Simulation summary

Q: What does rVV10 give for Mo3W2Se10 (space group No. 8) (remark: doubtful)?
A: The electron effective mass is 0.63 m_e.

Task: estimate the mTASK result for half-Heusler PdZrGe.
Answer: electron effective mass 0.70 m_e

Task: estimate the DFT-LDA result for a 2D form of SnGeS2Se2 (space group No. 8) (layer count 1) (remark: doubtful).
Answer: electron effective mass 0.37 m_e

Q: What does r2SCAN meta-GGA give for SnMg4GeO8 (space group No. 8)?
A: The electron effective mass is 0.34 m_e.

Task: estimate the OFR2 result for Sc4Te5Se (space group C2) (remark: doubtful).
Answer: electron effective mass 0.90 m_e

Task: estimate the HSE06 hybrid DFT result for GaAl4N3As2 (space group No. 1).
Answer: electron effective mass 0.30 m_e

Task: estimate the DFT (PBEsol) result for MgLi2SiSe2S2 (space group C2) (remark: doubtful).
Answer: electron effective mass 0.28 m_e

Task: estimate the HISS+SOC result for ZnCaSbH (space group No. 166).
Answer: electron effective mass 0.49 m_e

Task: estimate the DFT-LDA result for TlLi2AsI6 (space group No. 148).
Answer: electron effective mass 0.51 m_e

Q: What does AK13 give for NiBe5MgO8 (space group No. 71)?
A: The electron effective mass is 1.18 m_e.

Task: estimate the DFT (PBEsol) result for wolframite-type gallium orthotantalate.
Answer: electron effective mass 0.90 m_e

Task: estimate the rVV10 result for GeBi2Se4 (space group No. 166).
Answer: electron effective mass 0.14 m_e

Task: estimate the HSE06 hybrid DFT result for Mg2BeSeS2 (space group No. 8) (remark: doubtful).
Answer: electron effective mass 0.41 m_e

Q: What does DFT (PBEsol) give for GeC7 (space group No. 8)?
A: The electron effective mass is 0.41 m_e.

Task: estimate the HLE17 result for SiAsS (space group P-1).
Answer: electron effective mass 0.61 m_e

Task: estimate the HSE06 hybrid DFT result for CoSr3C3PN2 (space group No. 6).
Answer: electron effective mass 1.06 m_e